Calculated properties

| Compound | Space group | Method | Formation enthalpy [eV atom⁻¹] | measured |
|---|---|---|---|---|
| Nd2W3O12 | C2/c | r2SCAN | -2.84 | formation enthalpy -4580.6 kJ/mol, or -2.7926 eV/atom |
| GaSbO4 | No. 65 | HSE06 | -1.64 | - |
| NbW8 | No. 148 | r2SCAN | -0.03 | - |
| SnHPO3 | No. 14 | r²SCAN+rVV10 | -1.66 | - |
| Cr4Sn3Ru(PO4)8 | No. 8 | r²SCAN+U | -2.21 | - |
| SrMg4Ag | No. 51 | r2SCAN | -0.13 | - |
| HfZr5C5 | No. 12 | r2SCAN | -0.94 | - |
| ullmannite-type NiSbSe | - | r2SCAN | -0.31 | - |